Relaxed structures from a DFT study of the P vacancy at the P core of the Lomer edge dislocation in InP (F-43m)

They can include metastable forms and reference structures, such as a clean host or a free molecule. Learned potentials proposed many of the starting structures, and made any amorphous part.

The defect in the dipole's cell (In280P279, charge +1), relaxed in r2SCAN:
559
Lattice="20.6708 -20.9767 -2.0937 20.6722 20.9767 2.0832 0 0 16.707" pbc="T T T"
In 20.74 -18.746 -0.007
P 18.776 -17.183 -0.003
P 22.893 -17.237 -0.007
In 21.272 -12.764 -0.005
In 25.408 -12.781 -0.01
In 17.207 -12.665 -0.011
In 13.131 -12.479 0.002
P 23.352 -11.252 -0.008
P 27.558 -11.319 -0.013
P 19.277 -11.209 -0.005
P 11.021 -11.123 0.004
P 15.227 -11.119 0.003
In 8.921 -6.98 0.004
In 13.116 -6.979 0.004
In 17.186 -6.846 0
In 21.195 -6.749 -0.005
In 25.351 -6.725 -0.009
In 29.582 -6.601 -0.017
In 33.785 -6.592 -0.025
P 11.018 -5.616 0.003
P 6.942 -5.441 0.002
P 15.093 -5.44 0.001
P 19.111 -5.234 -0.003
P 23.218 -5.225 -0.006
P 27.393 -5.162 -0.01
P 35.957 -5.123 -0.029
P 31.682 -4.999 -0.023
In 9.102 -1.534 0.002
In 12.939 -1.529 0
In 1.599 -0.769 -0.003
In 5.664 -0.841 -0.001
In 16.38 -0.837 -0.004
In 20.447 -0.77 -0.006
In 24.594 -0.741 -0.007
In 38.794 -0.725 -0.021
In 28.868 -0.537 -0.006
P 33.985 -1.863 1.866
In 29.897 2.589 1.933
In 36.053 -3.51 1.987
In 31.686 -3.373 2.022
P 20.243 -20.195 2.075
In 23.14 -15.765 2.085
In 19.027 -15.736 2.089
P 25.296 -14.295 2.077
P 21.126 -14.235 2.085
P 17.137 -14.077 2.092
In 19.291 -9.765 2.084
In 23.365 -9.752 2.082
In 27.553 -9.764 2.075
In 31.692 -9.761 2.07
In 11.018 -9.731 2.095
In 15.221 -9.728 2.097
P 8.917 -8.357 2.101
P 13.119 -8.357 2.101
P 17.258 -8.265 2.089
P 21.303 -8.224 2.084
P 25.444 -8.243 2.08
P 29.619 -8.169 2.067
In 11.017 -4.257 2.092
In 7.024 -4.058 2.11
In 15.009 -4.054 2.108
In 18.893 -3.779 2.09
In 22.997 -3.746 2.087
In 27.241 -3.647 2.078
P 5.263 -2.281 2.093
P 16.771 -2.279 2.091
P 20.855 -2.22 2.084
P 25.008 -2.206 2.079
P 38.358 -2.182 2.059
P 29.3 -2.086 2.053
In 8.543 2.043 2.125
In 13.503 2.045 2.123
In 4.24 2.207 2.1
In 17.809 2.209 2.097
In 21.985 2.228 2.087
In 26.072 2.265 2.075
In 37.358 2.255 2.067
P 11.023 3.252 2.091
P 6.494 3.627 2.08
P 15.553 3.627 2.077
P 19.829 3.738 2.083
P 23.955 3.781 2.086
P 27.84 4.025 2.084
P 35.646 4.088 2.073
P 31.616 4.408 2.062
In 8.951 8.051 2.082
In 13.095 8.052 2.079
In 17.307 8.199 2.078
In 21.442 8.215 2.081
In 25.506 8.307 2.085
In 29.594 8.479 2.073
P 11.022 9.646 2.076
P 15.156 9.662 2.074
P 19.36 9.733 2.078
P 23.438 9.769 2.083
P 27.496 9.844 2.084
In 25.522 14.127 2.085
In 21.507 14.235 2.079
In 17.339 14.284 2.074
P 23.597 15.742 2.082
P 19.484 15.762 2.076
P 9.11 -2.648 2.194
P 12.922 -2.645 2.191
In 33.514 2.914 2.389
In 29.59 -6.597 4.145
In 33.794 -6.582 4.136
P 35.946 -5.079 4.088
P 31.692 -4.985 4.107
In 34.437 -0.653 4.088
In 20.708 -18.756 4.169
P 18.733 -17.206 4.169
P 22.867 -17.246 4.168
In 21.267 -12.766 4.175
In 25.406 -12.783 4.167
In 17.21 -12.658 4.189
In 13.121 -12.491 4.18
P 23.349 -11.254 4.17
P 27.556 -11.32 4.162
P 19.278 -11.203 4.177
P 11.019 -11.125 4.185
P 15.219 -11.128 4.183
In 8.94 -6.965 4.195
In 13.095 -6.964 4.194
In 17.187 -6.855 4.183
In 21.195 -6.751 4.175
In 25.353 -6.725 4.17
P 11.017 -5.583 4.21
P 6.937 -5.458 4.196
P 15.097 -5.455 4.194
P 19.111 -5.238 4.178
P 23.22 -5.229 4.175
P 27.398 -5.161 4.166
In 9.654 -1.169 4.245
In 12.384 -1.167 4.245
In 1.566 -0.762 4.173
In 5.708 -0.842 4.188
In 16.33 -0.839 4.186
In 20.471 -0.762 4.173
In 24.675 -0.73 4.165
In 28.951 -0.65 4.156
In 38.704 -0.721 4.151
P 7.923 0.635 4.183
P 14.116 0.636 4.182
P 3.758 0.75 4.174
P 18.281 0.751 4.172
P 22.467 0.778 4.17
P 26.679 0.836 4.165
P 36.696 0.85 4.151
P 32.765 1.332 4.222
P 30.547 1.386 4.173
In 11.023 4.854 4.187
In 6.67 5.129 4.174
In 15.377 5.131 4.17
In 19.578 5.213 4.172
In 23.697 5.24 4.174
In 27.698 5.464 4.158
In 35.715 5.514 4.187
In 31.676 5.781 4.159
P 8.925 6.478 4.17
P 13.121 6.479 4.168
P 17.42 6.685 4.165
P 21.592 6.742 4.171
P 25.604 6.876 4.172
P 29.583 7.109 4.176
P 33.785 7.099 4.168
In 15.155 11.221 4.16
In 19.337 11.239 4.165
In 23.417 11.214 4.17
In 27.494 11.239 4.177
P 25.456 12.706 4.172
P 13.088 12.817 4.154
P 17.256 12.754 4.157
P 21.405 12.758 4.168
In 19.694 17.243 4.168
In 23.811 17.195 4.177
P 21.848 18.757 4.168
In 27.556 -9.763 6.247
In 31.695 -9.76 6.24
P 29.623 -8.166 6.234
In 36.116 -3.637 6.222
In 31.685 -3.484 6.226
P 38.344 -2.191 6.241
P 34.02 -2.088 6.204
P 15.157 9.664 6.248
In 17.323 14.304 6.225
P 20.236 -20.202 6.256
In 23.129 -15.77 6.257
In 19.006 -15.749 6.262
P 25.285 -14.294 6.254
P 21.111 -14.246 6.258
P 17.112 -14.097 6.27
In 19.289 -9.765 6.27
In 23.366 -9.752 6.258
In 11.018 -9.738 6.283
In 15.21 -9.737 6.279
P 8.921 -8.36 6.282
P 13.115 -8.359 6.281
P 17.252 -8.275 6.27
P 21.303 -8.226 6.264
P 25.446 -8.243 6.257
In 11.019 -4.138 6.277
In 7.05 -4.02 6.274
In 14.988 -4.018 6.273
In 18.901 -3.77 6.264
In 23.013 -3.736 6.259
In 27.256 -3.649 6.254
P 9.069 -2.589 6.273
P 12.968 -2.588 6.272
P 5.252 -2.281 6.268
P 16.787 -2.279 6.266
P 20.871 -2.218 6.26
P 25.033 -2.2 6.256
P 29.352 -2.102 6.255
In 8.508 2.039 6.275
In 13.534 2.041 6.274
In 4.216 2.197 6.266
In 17.826 2.2 6.263
In 22.003 2.222 6.26
In 26.093 2.246 6.257
In 37.288 2.248 6.253
In 29.91 2.753 6.272
In 33.458 2.756 6.315
P 11.021 3.235 6.261
P 6.466 3.631 6.261
P 15.576 3.633 6.259
P 19.844 3.733 6.258
P 23.976 3.772 6.26
P 27.802 4.064 6.269
P 35.573 4.062 6.261
P 31.686 4.47 6.278
In 8.948 8.05 6.259
In 13.097 8.052 6.256
In 17.307 8.199 6.253
In 21.443 8.217 6.259
In 25.505 8.305 6.261
In 29.586 8.489 6.275
P 11.022 9.644 6.251
P 19.36 9.733 6.252
P 23.439 9.769 6.259
P 27.488 9.848 6.271
In 25.524 14.112 6.27
In 21.507 14.232 6.258
P 23.6 15.733 6.264
P 19.483 15.761 6.255
In 20.707 -18.755 8.346
P 18.73 -17.211 8.348
P 22.868 -17.246 8.345
In 21.268 -12.765 8.342
In 25.408 -12.782 8.341
P 23.35 -11.254 8.344
P 27.559 -11.318 8.337
In 21.201 -6.744 8.348
In 25.356 -6.723 8.344
In 29.582 -6.623 8.331
In 33.8 -6.618 8.324
P 19.117 -5.236 8.349
P 23.227 -5.222 8.347
P 27.406 -5.161 8.342
P 35.972 -5.149 8.315
P 31.689 -5.034 8.319
In 1.567 -0.761 8.35
In 16.321 -0.834 8.349
In 20.474 -0.761 8.348
In 24.681 -0.732 8.348
In 38.699 -0.728 8.336
In 28.961 -0.642 8.349
In 34.419 -0.64 8.308
P 14.102 0.625 8.348
P 18.284 0.748 8.347
P 22.474 0.776 8.348
P 36.69 0.835 8.341
In 11.023 4.844 8.346
In 6.661 5.132 8.348
In 15.383 5.135 8.345
In 19.583 5.211 8.346
In 23.703 5.233 8.35
P 8.923 6.474 8.345
P 13.121 6.476 8.342
P 17.427 6.688 8.343
P 21.597 6.739 8.346
In 15.159 11.224 8.332
In 19.334 11.244 8.334
P 13.092 12.82 8.318
P 17.254 12.766 8.316
P 21.407 12.755 8.346
In 19.695 17.249 8.341
In 23.81 17.204 8.348
P 21.841 18.76 8.344
In 17.2 -12.678 8.368
In 13.12 -12.507 8.389
P 19.269 -11.216 8.353
P 11.022 -11.136 8.372
P 15.216 -11.139 8.366
In 8.947 -6.939 8.358
In 13.093 -6.938 8.357
In 17.185 -6.844 8.352
P 11.019 -5.555 8.355
P 6.936 -5.446 8.355
P 15.103 -5.444 8.353
In 9.651 -1.217 8.353
In 12.389 -1.216 8.353
In 5.72 -0.837 8.351
P 7.939 0.624 8.35
P 3.757 0.747 8.35
P 26.688 0.832 8.35
P 30.572 1.38 8.37
P 32.8 1.373 8.392
In 27.693 5.484 8.365
In 35.687 5.482 8.363
In 31.693 5.797 8.388
P 25.597 6.883 8.355
P 29.589 7.11 8.372
P 33.795 7.112 8.362
In 23.42 11.211 8.351
In 27.506 11.226 8.376
P 25.464 12.693 8.36
P 20.241 -20.199 10.434
In 23.141 -15.764 10.428
In 19.026 -15.732 10.424
P 25.298 -14.293 10.431
P 21.127 -14.234 10.429
In 19.293 -9.766 10.437
In 23.367 -9.752 10.431
In 27.555 -9.767 10.427
In 31.694 -9.764 10.422
In 15.219 -9.724 10.443
P 8.92 -8.352 10.438
P 13.121 -8.351 10.437
P 17.262 -8.267 10.438
P 21.305 -8.225 10.434
P 25.446 -8.244 10.43
P 29.621 -8.172 10.426
In 11.02 -4.137 10.432
In 7.051 -4.019 10.435
In 14.989 -4.018 10.434
In 18.901 -3.77 10.434
In 23.014 -3.736 10.435
In 27.257 -3.651 10.433
In 36.123 -3.647 10.413
In 31.682 -3.494 10.415
P 9.07 -2.588 10.434
P 12.969 -2.588 10.434
P 5.252 -2.28 10.435
P 16.788 -2.279 10.433
P 20.872 -2.218 10.436
P 25.035 -2.2 10.438
P 38.344 -2.193 10.427
P 29.353 -2.108 10.433
P 34.019 -2.117 10.386
In 8.509 2.04 10.424
In 13.534 2.042 10.422
In 4.216 2.198 10.435
In 17.827 2.2 10.431
In 22.004 2.222 10.436
In 26.097 2.246 10.447
P 11.022 3.236 10.432
P 6.467 3.631 10.436
P 15.577 3.633 10.433
P 19.845 3.733 10.434
P 23.978 3.771 10.438
In 8.95 8.052 10.428
In 13.099 8.055 10.426
In 17.309 8.202 10.43
In 21.443 8.219 10.431
P 11.024 9.648 10.425
P 15.158 9.668 10.423
P 19.36 9.739 10.426
P 23.443 9.766 10.439
In 25.527 14.129 10.438
In 21.509 14.237 10.432
In 17.351 14.264 10.419
P 23.596 15.739 10.434
P 19.483 15.762 10.429
P 17.106 -14.114 10.451
In 11.021 -9.725 10.45
In 37.279 2.239 10.451
In 29.921 2.737 10.489
In 33.461 2.739 10.517
P 27.813 4.056 10.452
P 35.571 4.055 10.45
P 31.692 4.458 10.487
In 25.511 8.304 10.451
In 29.614 8.441 10.502
P 27.516 9.817 10.464
In 20.742 -18.748 12.512
P 18.788 -17.179 12.512
P 22.897 -17.237 12.518
In 21.272 -12.764 12.521
In 25.41 -12.781 12.519
In 17.213 -12.669 12.527
In 13.132 -12.48 12.538
P 23.353 -11.252 12.521
P 27.559 -11.319 12.517
P 19.279 -11.208 12.527
P 11.02 -11.123 12.537
P 15.232 -11.123 12.53
In 8.941 -6.958 12.524
In 13.098 -6.957 12.523
In 17.191 -6.851 12.527
In 21.197 -6.749 12.522
In 25.354 -6.726 12.518
In 29.584 -6.611 12.516
In 33.795 -6.6 12.511
P 11.019 -5.578 12.503
P 6.937 -5.453 12.516
P 15.102 -5.452 12.515
P 19.114 -5.236 12.523
P 23.222 -5.228 12.519
P 27.399 -5.163 12.52
P 35.963 -5.123 12.524
P 31.686 -5.013 12.523
In 9.655 -1.169 12.462
In 12.385 -1.167 12.462
In 1.566 -0.761 12.525
In 5.71 -0.841 12.515
In 16.331 -0.839 12.512
In 20.472 -0.762 12.523
In 24.677 -0.729 12.531
In 28.964 -0.651 12.538
In 34.38 -0.663 12.484
In 38.689 -0.715 12.521
P 7.924 0.636 12.517
P 14.117 0.636 12.514
P 3.759 0.75 12.526
P 18.282 0.751 12.522
P 22.468 0.777 12.525
P 26.682 0.83 12.533
P 36.683 0.841 12.54
In 11.025 4.856 12.504
In 6.672 5.13 12.522
In 15.38 5.133 12.519
In 19.583 5.215 12.519
In 23.705 5.239 12.524
P 8.927 6.48 12.518
P 13.123 6.482 12.516
P 17.424 6.688 12.52
P 21.599 6.743 12.52
P 25.618 6.87 12.536
In 15.16 11.218 12.515
In 19.339 11.237 12.52
In 23.418 11.214 12.525
In 27.498 11.246 12.53
P 25.455 12.705 12.525
P 13.092 12.812 12.516
P 17.259 12.753 12.517
P 21.406 12.757 12.52
In 19.695 17.249 12.518
In 23.811 17.205 12.52
P 21.841 18.759 12.52
P 30.571 1.36 12.572
P 32.79 1.355 12.593
In 35.683 5.445 12.572
In 27.716 5.462 12.562
P 29.663 7.029 12.586
P 33.79 7.078 12.558
In 31.754 5.649 12.681
P 9.112 -2.646 14.517
P 12.925 -2.644 14.517
P 20.306 -20.185 14.607
In 23.146 -15.764 14.609
In 19.029 -15.73 14.606
P 25.301 -14.293 14.608
P 21.132 -14.234 14.612
P 17.116 -14.101 14.613
In 19.294 -9.763 14.615
In 23.367 -9.752 14.61
In 27.554 -9.765 14.606
In 31.692 -9.762 14.601
In 11.021 -9.726 14.622
In 15.222 -9.727 14.617
P 8.918 -8.355 14.615
P 13.122 -8.353 14.614
P 17.261 -8.264 14.619
P 21.305 -8.223 14.612
P 25.445 -8.243 14.608
P 29.62 -8.169 14.605
In 11.019 -4.254 14.621
In 7.025 -4.054 14.603
In 15.012 -4.053 14.602
In 18.895 -3.778 14.611
In 22.999 -3.746 14.608
In 27.247 -3.646 14.609
In 36.086 -3.577 14.614
In 31.678 -3.422 14.606
P 5.264 -2.279 14.611
P 16.773 -2.278 14.609
P 20.858 -2.219 14.612
P 25.011 -2.207 14.615
P 38.358 -2.19 14.606
P 29.309 -2.091 14.639
P 34.005 -2.013 14.64
In 8.546 2.043 14.574
In 13.505 2.045 14.572
In 4.243 2.208 14.599
In 17.812 2.209 14.596
In 21.993 2.229 14.607
In 26.09 2.264 14.621
In 37.34 2.309 14.617
P 11.025 3.253 14.601
P 6.497 3.627 14.616
P 15.556 3.628 14.614
P 19.834 3.739 14.608
P 23.967 3.779 14.611
P 27.861 4.022 14.635
P 35.495 3.98 14.621
In 8.952 8.051 14.607
In 13.097 8.053 14.605
In 17.308 8.2 14.608
In 21.444 8.216 14.611
In 25.507 8.305 14.618
In 29.591 8.478 14.629
P 11.023 9.646 14.606
P 15.157 9.664 14.606
P 19.361 9.733 14.609
P 23.44 9.769 14.614
P 27.495 9.842 14.617
In 25.521 14.123 14.612
In 21.509 14.233 14.608
In 17.339 14.279 14.609
P 23.597 15.74 14.608
P 19.484 15.758 14.603
P 31.846 4.212 14.734
In 29.935 2.616 14.794
In 33.539 2.32 14.966
In 34.335 -0.102 16.481
In 35.69 5.473 16.635
P 7.976 0.658 16.704
P 14.071 0.66 16.702
P 3.768 0.78 16.703
P 18.28 0.78 16.701
P 22.418 0.784 16.701
P 26.557 0.824 16.703
P 36.866 0.87 16.69
P 30.69 1.161 16.73
In 11.025 4.854 16.699
In 6.676 5.134 16.702
In 15.375 5.135 16.699
In 19.577 5.213 16.699
In 23.7 5.24 16.701
In 27.697 5.458 16.709
In 31.724 5.753 16.67
P 8.93 6.48 16.699
P 13.119 6.481 16.696
P 17.42 6.686 16.697
P 21.593 6.741 16.699
P 25.607 6.876 16.706
P 29.613 7.073 16.705
P 33.802 7.109 16.71
In 15.156 11.22 16.694
In 19.338 11.238 16.697
In 23.417 11.215 16.702
In 27.493 11.242 16.703
P 25.455 12.709 16.704
P 13.089 12.814 16.692
P 17.258 12.754 16.696
P 21.405 12.758 16.698
In 19.697 17.243 16.69
In 23.812 17.199 16.696
P 21.849 18.759 16.698
